Computed values

r2SCAN predicts that the (10-10) face of BiCuYb (space group P63mc) (d_slab = 7.9 Å) has a work function of 3.95 eV. r2SCAN+SOC predicts that the (010) face of Au3Cu2In (space group Cmmm) (d_slab = 6.5 Å) (remark: doubtful) has a work function of 4.54 eV. PBEsol predicts that the (10-10) surface of Ca2PdAl3 (space group P63/mmc) (14.5 Å film) has a work function of 2.99 eV. PBEsol gives a (010) surface slab of Cu2S3Sn (about 11 Å thick, orientation given in the ordered crystal's axes, with selenium in place of the outermost sulfur) a work function of 4.56 eV. PBEsol predicts that the (11-20) face of In2Mg7 (space group P-31m) (d_slab = 11.0 Å) has a work function of 3.63 eV. HSE06 gives the (010) face of Pt5Ta (space group C2/m) (d_slab = 7.8 Å) a work function of 5.22 eV. optB88-vdW gives the (100) face of Mo2NbW (space group Immm) (d_slab = 7.9 Å) a work function of 4.03 eV. PBEsol gives the (110) face of CuFeO (space group P4/nmm) (d_slab = 8.0 Å) (remark: not the ground state) a work function of 4.38 eV. rev-vdW-DF2 gives the (100) surface of HfAgGe2 (space group P4/nmm) (9.6 Å film) a work function of 4.69 eV. PBEsol predicts that the (100) face of GaIn2Te3 (space group I4/mmm) (d_slab = 4.3 Å) has a work function of 4.86 eV. HSE06 gives the (001) surface of Ta2WMo8 (space group C2/m) (6.8 Å film) a work function of 3.62 eV. r2SCAN gives the (11-20) surface of Zr4SnC2Sb (space group P-6m2) (5.1 Å film) a work function of 3.53 eV.